We ran PBEsol on r2SCAN geometries on a Ge$_{Si}$ center in hexagonal niobium disilicide (NbSi$_{2}$) in P6$_{2}$22, #180 (remark: not checked against measurements) and found that its defect formation energy of dissolved Ge, chemical potentials fixed by bulk Ge and bulk Si is 0.42 eV. We ran r²SCAN on a Pt$_{C}$ center in hexagonal molybdenum monocarbide (MoC) in P$\bar{6}$m2, #187 (chemical potentials bounded by the elemental phases or spontaneous vacancy formation, competing compounds not considered) (remark: not checked against measurements) and found that its Pt impurity formation energy in the Mo-rich limit, referenced to bulk Pt is 6.53 eV and its Pt impurity formation energy in the C-rich limit, referenced to bulk Pt is 6.96 eV. When a Ge$_{i}$ center in hexagonal niobium diboride (NbB$_{2}$) in P6/mmm, #191 is calculated with PBEsol on r2SCAN geometries (remark: not checked against measurements; it pushes an atom of B off its site), the solution energy of Ge relative to bulk Ge is 9.37 eV. When one Ar atom in amorphous silicon nitride with excess silicon and 13 at.% incorporated H (SiN:H, simulated as Si$_{52}$N$_{56}$H$_{16}$) (min.-energy site, 1 cell, d(center–nearest atom) = 2.39 Å in pristine glass, min. contact d(Ar···H) = 2.58 Å) is calculated with rev-vdW-DF2 on r2SCAN+rVV10 geometries (remark: not checked against measurements; the glass is a bond-switching model), the solution energy (relative to the free gas, negative if bound) is -0.06 eV.